Calculated properties

A Cl atom (bonded to Si, and to Ir of the surface; one of 3 alike) of intact adsorbed SiCl4 on adsorbate-free Ir(111) (coverage 0.98 per nm²) was studied in r²SCAN ΔSCF on r²SCAN+rVV10 geometries (remark: its lab check passed, but had no case like this; at best metastable, as a reacted form is lower), where its Cl 2p3/2 core-level binding energy relative to EF (calibrated against one experimental peak) equals 198.33 eV.
A Cl atom (in BCl; bonded to B) of reacted BCl3 (split into BCl (on Co) and 2 × Cl (on Co)) on bare Co(0001) (coverage 1.19 per nm²) was studied in r²SCAN ΔSCF on r²SCAN+rVV10 geometries (remark: its lab check passed, but had no case like this; other products may be lower), where its Cl 2p3/2 core-level binding energy relative to EF (calibrated against one experimental peak) equals 199.10 eV.
Within HSE06 ΔSCF on r²SCAN+rVV10 geometries, a Cl atom (in BCl2; bonded to B, and to Zn of the surface) of reacted BCl3 (split into BCl2 (on O and Zn) and Cl (on Ga)) on bare a-InGaZnO4 (coverage 0.86 per nm²) (remark: its lab check passed, but had no case like this; one small patch, and a learned potential made the glass; other products may be lower) is found to have a Cl 2p3/2 core-level binding energy (CLBE, from the surface's pre-adsorption vacuum level, aligned to one measured peak) of 206.14 eV.
A Cl atom (bonded to Si of the surface; one of 2 alike) of reacted WCl6 (split into Cl4W (on Ni and Si) and 2 × Cl (on Si)) on NiSi(010) (clean surface, Pnma indexing, b = shortest axis) (coverage 0.89 per nm²) was studied in r²SCAN ΔSCF on r²SCAN+rVV10 geometries (remark: its lab check passed, but had no case like this; the thin slab distorts; the surface is metastable, as it has a lower form; other products may be lower), where its Cl 2p3/2 core-level binding energy relative to EF (calibrated against one experimental peak) equals 198.51 eV.